[DFT-PBEsol] ordered Si₀.₅Ge₀.₅ (space group Cm), +3.6% biaxial strain in the (001) plane, other dimensions held: mean distance to the closest neighbouring atom = 2.439 Å, min. Ge–1NN distance = 2.429 Å, maximum first-shell bond length around germanium = 2.529 Å
[DFT-PBEsol] MnP-type FeAs (space group Pnma), +1.6% biaxial strain in the (001) plane, other dimensions held: mean distance to the closest neighbouring atom = 2.322 Å, min. As–1NN distance = 2.322 Å, maximum first-shell bond length around arsenic = 2.474 Å
[DFT-PBEsol] ordered Hg₀.₂Zn₀.₈S (space group R3m), +2.4% shear strain between [0001] and [11-20]: mean distance to the closest neighbouring atom = 2.336 Å, min. S–1NN distance = 2.304 Å, maximum first-shell bond length around sulfur = 2.503 Å
[DFT-PBE] Ti3V3Al2C4 (space group P3m1), on the lattice of Ti3Ta3Al2C4: mean distance to the closest neighbouring atom = 2.230 Å, mean distance d_avg of the 3 nearest atoms from the V site = 2.053 Å